DFT results

LDA gives Ir2Au2Ga3Al3 [Pm] a formation energy of -0.52 eV/atom.
PBEsol predicts that W3Mo4 [R3m] (+0.75% uniaxial deformation along [0001]) has a density of states within about 0.2 eV of the Fermi level of 0.538 states/eV per atom, an energy relative to the unstrained cell of 0.753 meV/atom and a uniaxial stress, positive in tension of 2.312 GPa.
PBEsol predicts that RbO [Fm-3m] has a density of states within about 0.2 eV of the Fermi level of 3.378 states/eV per atom, a mean Fermi velocity of 1.445 10⁵ m/s and an energy relative to the P-62m structure of 630.2 meV/atom.
PBEsol predicts that W2CrAlN2 [P4mm] (-0.5% equibiaxial strain in (001)) has a volume of 11.1 Å³/atom.
rSCAN predicts that a sheet of ScFeCl6 (-1% biaxial strain in its plane) has an electron affinity of 6.39 eV.
PBEsol gives CrMoO6 [P4mm] (remark: doubtful; without LO-TO splitting) a highest zone-center phonon of 1043 cm-1.
PBEsol predicts that YCu2Er [Fm-3m] (cell parameters taken from YCu2In) has a mean distance to the nearest neighbour of 2.831 Å and a mean distance from the Er site to its 8 nearest neighbours of 2.831 Å.
PBE predicts that Ag5CuSn2 [Pm] (-2% uniaxial strain along [010]) has a calculated band gap of 0.00 eV.
PBEsol predicts that SiO2 [I4_1/amd] (-1.6% uniaxial deformation along [100]) has an energy relative to the unstrained cell of 3.137 meV/atom and a uniaxial stress, positive in tension of -7.245 GPa.
PET-OMat-S (machine-learned potential) gives InAl4 [R-3m] a lowest optical phonon at the zone centre (negative if imaginary) of 25.48 cm⁻¹.
PBE+U predicts that LiBa3VO6 [R-3c] has a lattice constant a of 10.17 Å and a lattice constant c of 11.39 Å.
r2SCAN gives Mg4S3Te [Pm] an electron effective mass of 0.26 m_e.